First-principles data

[PBEsol] α-cristobalite SiO2(101) surface with 4.9 single silanol groups per nm², band of the O-H stretch of hydrogen-bonded OH bonded to Hf and Si (one mode per cell) at the reacting site after the step O-H* + HfI4 → O-HfI3* + HI, 1.6 nm² per periodic cell (remark: not checked against measurements; the product may have lower forms; rough, from few k-points): IR intensity per cell summed over both in-plane directions = 910 km/mol